DFT results

Q: What does r²SCAN+D3(BJ) give for a sheet of HfTe (space group P4/nmm) (3 layers)?
A: The cleaving energy is 0.6 J m-2.

Task: estimate the r²SCAN+D3(BJ) result for a sheet of γ′-GaSe (space group R-3m) (1 layer).
Answer: cleaving energy 0.3 J m-2

Task: estimate the r²SCAN+rVV10 result for a 2D sheet of 14H-plumbous iodide (2-layer slab).
Answer: cleaving energy 0.2 J m-2

Task: estimate the rVV10 result for a 2D sheet of V2TiSe6 (space group No. 12) (1-layer-thick film).
Answer: cleaving energy 0.4 J m-2